DFT results

Crystal	Symmetry	Method	B<sub>R</sub> (300 K, PBEsol) [GPa]
Mo<sub>6</sub>Be<sub>2</sub>C<sub>7</sub>	R3m	PBEsol, Reuss's bound at 300 K	330.6